Simulation summary

With r2SCAN + one-dimensional multiphonon theory with HSE06 coupling, we obtain for interstitial O in beta-Si₃N₄ (net spin 1 μB at charge +1 and 0 μB at charge 0, in a metastable form at charge 0) (remark: from an extrapolated curve; such values missed their lab check badly, and real capture can be far faster) a hole capture cross section by direct multiphonon emission at 300 K for the defect in charge state 0 of 7e-16 cm².